Calculated properties

r²SCAN run on tetragonal Nd2ZnO4 (space group I-4m2) (remark: 4f moments left out) finished: total magnetic moment per atom = 0.00 μB per atom
HSE run on orthorhombic CuMnSeI (space group I2_12_12_1) finished: total magnetic moment per atom = 0.00 μB per atom
r²SCAN run on trigonal NaSrLaH6 (space group P3) finished: enthalpy of formation = -0.58 eV/atom
PBE against the same mixture run on orthorhombic SbBO3 (space group Pna2_1), compare: mixture finished: ΔE_PBE vs. competing-phase mixture = 36 meV/atom
r²SCAN run on Li2CaGe (space group Fm-3m) finished: computed min. direct gap = 0.21 eV
HSE run on YbSbO4 (space group Cmmm) finished: volume = 12.9 Å³/atom
r²SCAN run on HfCo2Si2 (space group I4/mmm), (001) surface, no spin finished: surface formation energy = 2.18 J/m^2
GGA-PBE run on Ba3ClF5 (space group Amm2) finished: enthalpy of formation = -3.61 eV/atom
GGA-PBE run on La2Os2CuBr (space group P-3m1) finished: enthalpy of formation = -0.56 eV/atom
HSE06+D3 run on triclinic C4H2S4 (space group P1) finished: total magnetic moment per atom = 0.00 μB per atom
r2SCAN+U run on Ca4FeO5 (space group C2/m) finished: maximum on-site magnetic moment = 3.48 μ_B, μ_0M_s = 0.00 T, FM stabilisation energy against the most favourable competing order = -15 meV per magnetic atom
r²SCAN run on monoclinic TlCr4VS8 (space group C2/m) finished: volume = 18.6 Å³/atom